DFT results

With r2SCAN+rVV10, we obtain for TaTiTe4 (P63/mmc, hexagonal) a maximum local magnetic moment of 0.41 Bohr magnetons, a volume magnetization μ0M of 0.05 T, a magnitude of the spin polarisation P at the Fermi energy of 14 % and a magnetic energy difference ΔE = E_other − EFM (lowest-energy other order) of 1 meV per magnetic atom.

Calculations on MnTaBr6 (P-31m) with r2SCAN+U (remark: the magnetic order is undecided) yield a maximum local magnetic moment of 4.48 Bohr magnetons, a volume magnetization μ0M of 0.18 T and a magnetic energy difference ΔE = E_other − EFM (lowest-energy other order) of 0.2 meV per magnetic atom.

With GGA-PBE, we obtain for Pt6MnCr (Fm-3m, cubic) a maximum local magnetic moment of 3.90 Bohr magnetons, a volume magnetization μ0M of 0.46 T, a magnitude of the spin polarisation P at the Fermi energy of 38 % and a magnetic energy difference ΔE = E_other − EFM (lowest-energy other order) of -6 meV per magnetic atom.

Calculations on V5Mn2O8 (C2, monoclinic) with r2SCAN+U yield a maximum local magnetic moment of 3.84 Bohr magnetons, a volume magnetization μ0M of 0.00 T and a magnetic energy difference ΔE = E_other − EFM (lowest-energy other order) of -215 meV per magnetic atom.

Calculations on μ-Fe7Ta6 with r²SCAN yield a maximum local magnetic moment of 2.60 Bohr magnetons, a volume magnetization μ0M of 0.00 T, a magnitude of the spin polarisation P at the Fermi energy of 0.0 % and a magnetic energy difference ΔE = E_other − EFM (lowest-energy other order) of -16 meV per magnetic atom.

Calculations on Ni2Mn3O6 (C2) with r2SCAN+U yield a maximum local magnetic moment of 4.16 Bohr magnetons, a volume magnetization μ0M of 0.00 T and a magnetic energy difference ΔE = E_other − EFM (lowest-energy other order) of -57 meV per magnetic atom.

With r²SCAN, we obtain for K2OsTaO6 (P63/mmc) a maximum local magnetic moment of 1.07 Bohr magnetons, a volume magnetization μ0M of 0.00 T and a magnetic energy difference ΔE = E_other − EFM (lowest-energy other order) of -191 meV per magnetic atom.

With r²SCAN, we obtain for Mn3CuNaSe4 (Pmn21, orthorhombic) a maximum local magnetic moment of 4.18 Bohr magnetons, a volume magnetization μ0M of 0.00 T and a magnetic energy difference ΔE = E_other − EFM (lowest-energy other order) of -197 meV per magnetic atom.